Simulation summary

Ag3(NO3)2(N3) (Cmc21), (100) surface, ending in O over NO, from the bulk band edges by DFT-HSE06 -> conduction band minimum below the vacuum level 4.53 eV
8H-carborundum, Al(C), 2b site (1/3, 2/3, 0.22), under the growth conditions most favorable for the defect by r2SCAN with HSE06 band edges (remark: further charges may be stable) -> energy of formation for net charge +3 with the electron chemical potential at the VBM 4.37 eV, energy of formation for net charge +2 with the electron chemical potential at the VBM 5.01 eV, energy of formation for net charge +1 with the electron chemical potential at the VBM 6.08 eV, energy of formation for net charge 0 with the electron chemical potential at the VBM 7.27 eV, energy of formation for net charge -1 with the electron chemical potential at the VBM 9.23 eV
WPt₆Cu₅ (Cmmm, No. 65), neutral V(Pt), 8n position, fractional coordinates 0, 0.17, 0.25, Pt-rich chemical potential by DFT-r2SCAN (remark: ends as Cu on Pt's site beside a vacancy of Cu) -> ΔEf without atomic relaxation 2.13 eV, variation of the total magnetic moment 0.0 μ_B
Cu2MgSiSe1.5S2.5 (Pmn21), random alloy by DFT-r2SCAN -> average Cu–Se nearest-neighbor distance 2.42 Å, average Cu–S nearest-neighbor distance 2.30 Å, average Mg–Se nearest-neighbor distance 2.57 Å, average Mg–S nearest-neighbor distance 2.47 Å, average Si–Se nearest-neighbor distance 2.28 Å, average Si–S nearest-neighbor distance 2.15 Å
(102) Hf₂AlGe₃ surface (Amm2, No. 38), top layer Ge, then Ge and Hf by DFT-r2SCAN -> vacuum work function 4.66 eV
(112̄0) delafossite silver gallate surface (R3̄m, No. 166), top layer AgGaO₂, then AgGaO₂, from the bulk band edges by DFT-r2SCAN -> conduction band minimum below the vacuum level 4.34 eV
NaCl-type lanthanum monophosphide, Laᵢ, Δμ at the growth limit of lowest defect ΔHf by r2SCAN+rVV10 with HSE06 band edges (remark: further charges may be stable) -> defect formation energy with EF halfway between the VBM and CBM 1.33 eV
zinc-blende boron monoarsenide, Mnᵢ diffusion, charge state 0, unpaired electrons: 3 by RPA+ on HSE06's orbitals (remark: this method missed its lab check) -> E_mig for diffusion in three dimensions 1.83 eV
ordered BeSn₀.₅Ge₀.₅As₂ (I4̄, No. 82), Li(Be), 2c site at fractional coordinates (0, 0.5, 0.25), growth optimized for forming this defect by r2SCAN with HSE06 band edges -> defect formation energy with EF halfway between the VBM and CBM 0.37 eV
WRu3 (P-6m2), (10-11) surface, ending in Ru over Ru and W by DFT-r2SCAN -> vacuum work function 4.82 eV
baddeleyite (zirconium oxide), Hf(Zr)-Ca(Zr) by PBE0 (remark: the host may rearrange around Ca_Zr–Hf_Zr(0)) -> (-2/0) charge transition level above the VBM 1.63 eV
MgGa2F6 (C2/c), (31-1) surface, ending in half a plane of F over F, half a plane of F and F, from the bulk band edges by DFT-HSE06 -> ionization potential (IP) 8.94 eV
monoclinic hafnium dioxide, Hᵢ-V(Hf) by PBE0 (remark: the host may rearrange around v_Hf–H_i(0); the host may rearrange around v_Hf(-1)) -> Eb for V(Hf)′ + Hᵢ• -> (V(Hf)-Hᵢ)× (> 0 is attractive) 1.70 eV
germanium, Inᵢ diffusion, charge state +1 by DFT-r2SCAN -> E_mig for diffusion in three dimensions 1.23 eV
aluminium arsenide, V(Al)-Be(Al) by DFT-HSE06 (remark: the host may rearrange around Be_Al–v_Al(0); Be_Al–v_Al can rearrange into a lower defect; v_Al(+1) can rearrange into a lower defect; v_Al can rearrange into a lower defect) -> Eb for Be(Al)′ + V(Al)• -> (Be(Al)-V(Al))× (> 0 is attractive) 1.08 eV
(103) ThCr2Si2-type PrNi₂As₂ surface, top layer Ni, then As by DFT-r2SCAN -> vacuum work function 3.91 eV
ZnInAlO₄ (Cmcm, No. 63), Mg(Al) by r2SCAN with HSE06 band edges (remark: further charges may be stable) -> acceptor ionization energy (-1/0) 1.39 eV, (-1/0) charge transition level below the CBM 1.94 eV
Sr₃Al₃Ge₂SbO₁₄ (P321, No. 150), N(O), 6g site at (0.16, 0.7, 0.33) by r2SCAN with HSE06 band edges -> acceptor ionization energy (-1/0) 2.59 eV, (-1/0) charge transition level below the CBM 2.88 eV
Zn3V2O8 (Cmce), (110) surface, ending in O over half a plane of O and ZnVO, from the bulk band edges by DFT-r2SCAN -> conduction band minimum below the vacuum level 4.95 eV
CrCoSi (Pnma), (100) surface, ending in Cr over Co by DFT-r2SCAN -> surface energy per unit area 2.62 J/m²
wurtzite beryllia (P6₃mc, No. 186), V(O)-V(Be) by DFT-HSE06 (remark: v_Be–v_O(-4) is lower with its parts further apart; v_Be–v_O(-4) may not be converged; shallow levels aren't counted) -> lower limit of the stable charge-state range -4 e
(100) α-LiNbWO₆ surface, top layer 3 O, then LiNbW, from the bulk band edges by DFT-HSE06 -> conduction band minimum below the vacuum level 4.61 eV
(001) beta-tantalum oxide nitride surface, top layer N, then O, from the bulk band edges by DFT-r2SCAN -> conduction band minimum below the vacuum level 4.99 eV
ordered Ga₀.₂₅Al₀.₇₅As (P4̄3m, No. 215), Mg(Ga) by DD-RSH-CAM -> acceptor ionization energy (-1/0) 0.07 eV, (-1/0) charge transition level below the CBM 2.04 eV
(110) calcium titanium oxide surface (Cmcm, No. 63), top layer 2 O, then O, from the bulk band edges by DFT-HSE06 -> conduction band minimum below the vacuum level 3.62 eV
monoclinic calcium ferrate(IV), (101̄) face, top layer 2 O, then O by DFT-r2SCAN -> displacement of surface oxygen atoms away from the middle of the slab -0.19 Å
Sr₂SnS₄ (Ama2, No. 40), Li(Sr), Wyckoff site 4b, x = 0.25, y = 0.19, z = 0.46 by r2SCAN+rVV10 with HSE06 band edges (remark: further charges may be stable) -> (-1/+1) charge transition level above the VBM 0.81 eV, (-1/+1) charge transition level below the CBM 2.80 eV
ZrCoGa (P6̄2m, No. 189), isolated Si solute atom by DFT-r2SCAN (remark: it replaces Ga; with a chemical potential of -0.96 eV for the replaced atom) -> solution enthalpy referenced to the pure solute element -1.51 eV
strontium metaborate (Pbcn, No. 60), V(O), Wyckoff 8d, x = 0.09, y = 0.24, z = 0.59 by r2SCAN with HSE06 band edges -> ZPL position for electron capture by a center of charge +1 3.42 eV, reorganization energy for electron capture by the q = +1 defect 1.41 eV, average phonon energy for electron capture in charge state +1 96 meV, lower bound on the electron–phonon coupling strength (Huang–Rhys S) for electron capture at defect charge +1 14.7, classical CC-diagram barrier to nonradiative electron trapping by a defect of charge +1 0.71 eV, luminescence band maximum for radiative capture of an electron by the defect with charge +1 2.01 eV
(111̄) CaCuP₄O₁₂ surface (C2/c, No. 15), top layer O (out of PO), then half a plane of P, 3 O, P (out of PO) and O, from the bulk band edges by DFT-HSE06 -> ionization potential (IP) 10.05 eV
Ti₂WO₆ (C2/m, No. 12), titanium–tungsten anti-site defect pair, charge: 0 by r2SCAN+U -> site-exchange energy for two neighboring atoms 0.47 eV
PNF₂ (Cmc2₁, No. 36), S(F) by r2SCAN+rVV10 with HSE06 band edges -> emission linewidth at 300 K for electron capture by the 0 charge state 0.71 eV